First-principles data

monoclinic AgAlGe2O6(110) slab [C2/c], half a layer of O termination above half a layer of O and Ag, from the bulk band edges by DFT-HSE06 -> ionization potential (IP) 8.75 eV
monoclinic YAg3P2S8(001) slab [C2/c], P termination above 2 S and S, from the bulk band edges by DFT-r2SCAN -> ionization potential (IP) 5.60 eV
trigonal Ba2CaTe3(10-10) slab [P-3m1], Te (out of BaTe) termination above Ba (out of BaTe) and CaTe, from the bulk band edges by r²SCAN+rVV10 -> ionization potential (IP) 5.84 eV
Cu3TaTe3Se [R3m], (11-20) surface, ending in Te over half a plane of Cu and CuTaTeSe, from the bulk band edges by DFT-HSE06 -> ionization potential (IP) 4.73 eV
tetragonal Ag3InAl2Se6(105) slab [I-4], Ag termination above AgSe, from the bulk band edges by DFT-HSE06 -> ionization potential (IP) 6.20 eV
orthorhombic Sr2RuO5(101) slab [Pnma], 2 O termination above Sr, O and Sr2RuO3, from the bulk band edges by DFT-r2SCAN -> ionization potential (IP) 4.28 eV
monoclinic SrAg2SiSe2S2(10-1) slab [C2], Se termination above S, from the bulk band edges by DFT-r2SCAN -> ionization potential (IP) 4.87 eV
4H-germanium(10-11) slab [P63/mmc], Ge termination above Ge and Ge, from the bulk band edges by DFT-r2SCAN -> ionization potential (IP) 4.51 eV; vs experimental value: Ge (Fd-3m): ionisation energy 4.8 eV (300 K, photoelectric threshold)
monoclinic Mg2ZnS3(33-1) slab [Cc], Mg2ZnS3 termination above Mg2ZnS3, from the bulk band edges by DFT-HSE06 -> ionization potential (IP) 7.07 eV
cubic gadolinia(110) slab, GdO2 termination above O, from the bulk band edges by DFT-r2SCAN -> ionization potential (IP) 4.92 eV
triclinic Cu3Mo2O9(121) slab [P-1], half a layer of O termination above Cu, from the bulk band edges by DFT-r2SCAN -> ionization potential (IP) 6.89 eV
C6H4AgN5 [P-1], (021) surface, ending in 2 H (out of AgCNH2) over C2N (out of C3N2H), half a plane of N, half a plane of C, half a plane of N, CNH (out of C3N2H), AgCN (out of AgCNH2) and H, from the bulk band edges by r²SCAN+rVV10 -> ionization potential (IP) 5.43 eV